First-principles data

Within r2SCAN on HSE06 geometries, the Ti_{In}–V_{In} complex in bixbyite indium(III) oxide (charge -1, spin 1/2, on the In site with 6 O at a mean 2.18 Å and the In site with 6 O at a mean 2.19 Å, about C1 symmetry, nucleus: In with 6 O at 2.16 to 2.20 Å, 2.2 Å from the atom with the most spin) (remark: this charge is never the stable one; the isotropic part lacks core polarization) is found to have a ¹¹⁵In isotropic hyperfine constant of -170 MHz and a ¹¹⁵In dipolar hyperfine coupling T (A∥ = A_iso + 2T) of -0.63 MHz.
Within DD-PBE0 on HSE06 geometries, Sn on In's site next to a vacancy of Zn in InGaZnO4 (P2/m) (Ga and Zn ordered in rows, charge 0, spin 1/2, on the In site with 6 O at a mean 2.19 Å, about C1 symmetry, nucleus: In with 6 O at 2.13 to 2.24 Å, 3.3 Å from the atom with the most spin) (remark: this charge is never the stable one; the isotropic part lacks core polarization) is found to have a ¹¹⁵In isotropic hyperfine constant of -7.24 MHz and a ¹¹⁵In dipolar hyperfine coupling T (A∥ = A_iso + 2T) of 0.12 MHz.